DFT results

BaPbF6 (R-3, No. 148) by r²SCAN (remark: without LO-TO splitting) => top zone-centre optical mode 513 cm-1
Ag3VTe4 (P-43m, No. 215) by r²SCAN => a-axis lattice constant 6.409 Å, mass density 5.583 g/cc, average distance from each atom to its closest neighbor 2.654 Å
MgHf2Au3 (P4/mmm, No. 123), at 10 GPa by r²SCAN => computed Eg 0.00 eV
Ca4Bi6O13 (Amm2, No. 38) by r²SCAN => volume 16.3 Å3/atom
Cu2InGaSe2Te2 (C2, No. 5), +1.5% biaxial strain in the (001) plane by r²SCAN (remark: without LO-TO splitting) => top zone-centre optical mode 206 cm-1
RbKCsTiOF5 (Imm2, No. 44) by HSE06 => mass density 3.220 g/cc, average distance from each atom to its closest neighbor 2.178 Å, a-axis lattice constant 5.998 Å, lattice constant b 7.396 Å, lattice constant c 9.678 Å, average distance from the Cs site to its 6 nearest neighbors 2.890 Å
Li2InO2F (P-3m1, No. 164) by TASK => computed Eg 4.64 eV
CaCu2O3 (Pmmn, No. 59) by BEEF-vdW => computed Eg 0.00 eV